Simulation summary

crystal; symmetry; case; functional; remark; result
MgZrPdAg; F-43m; -; vdW-DF-cx; -; "density of electronic states g(E) within roughly 0.2 eV on either side of the Fermi level 0.798 states/eV per atom; average electron speed at the Fermi level 3.935 10⁵ m/s"
ZrLa2O2; I4/mmm; -; LDA; -; density of electronic states g(E) within roughly 0.2 eV on either side of the Fermi level 1.562 states/eV per atom
Hf3ZrSi3Ge; Pm; -; HSEsol; -; density of electronic states g(E) within roughly 0.2 eV on either side of the Fermi level 0.213 states/eV per atom
ZnPt2Fe; P4/mmm; (001)-plane biaxial strain: +2.4%, cell clamped out of plane; BLYP; -; "density of electronic states g(E) within roughly 0.2 eV on either side of the Fermi level 0.475 states/eV per atom; average electron speed at the Fermi level 5.386 10⁵ m/s; spin polarization near EF -47.92 %; maximum spin magnetic moment on a single atom 3.072 Bohr magnetons"
1T-ZrTe2; P-3m1; -0.8% uniaxial strain along [1-100]; HSE06+D3(BJ); -; density of electronic states g(E) within roughly 0.2 eV on either side of the Fermi level 0.145 states/eV per atom
CuBa2O2ClBr; I4mm; -; GAM; -; density of electronic states g(E) within roughly 0.2 eV on either side of the Fermi level 0.158 states/eV per atom
Al2CuNi; P4/mmm; (001) biaxial strain, ε = +2%; PBEsol; -; "density of electronic states g(E) within roughly 0.2 eV on either side of the Fermi level 0.244 states/eV per atom; average electron speed at the Fermi level 9.042 10⁵ m/s; energy difference ΔE with respect to the unstrained lattice 4.522 meV per atom"
Ca2CrO4; I4/mmm; +1.5% shear strain between [110] and [001]; LDA; -; "density of electronic states g(E) within roughly 0.2 eV on either side of the Fermi level 0.331 states/eV per atom; spin polarization near EF 85.04 %; maximum spin magnetic moment on a single atom 1.584 Bohr magnetons"
HfTa2C; P63/mmc; pressurized to 15 GPa; optB86b-vdW; -; density of electronic states g(E) within roughly 0.2 eV on either side of the Fermi level 0.855 states/eV per atom
Ag5CrP; P4/mmm; -; r2SCAN; not the ground state; "density of electronic states g(E) within roughly 0.2 eV on either side of the Fermi level 0.338 states/eV per atom; spin polarization near EF 23.45 %; maximum spin magnetic moment on a single atom 3.730 Bohr magnetons"
SnPdCuAu; Ama2; -; TM; -; density of electronic states g(E) within roughly 0.2 eV on either side of the Fermi level 0.377 states/eV per atom
Bi3Se2S2; C2/m; -; SCAN+rVV10; -; density of electronic states g(E) within roughly 0.2 eV on either side of the Fermi level 0.378 states/eV per atom